Formula	Space group	Method	Remark	ΔE$_f$ [eV per atom]
TaNbC$_2$	P3m1	r²SCAN	-	-0.60
CaV2F8	I4/mmm	PBE+U	-	-3.39
Ta$_2$Se$_5$	C2/m	r²SCAN	-	-0.54
Co$_3$Te$_4$	Fd-3m	r²SCAN	doubtful: it includes the strain energy of another functional's geometry	-0.10
W4Ag3	Fmm2	r²SCAN	-	0.44
HfZr	Cmmm	GGA-PBE	-	0.10
CdGa$_5$P$_4$	R3m	SevenNet-0 (machine-learned potential)	-	-0.28
PbHfNAs	P3m1	rev-vdW-DF2	-	-0.55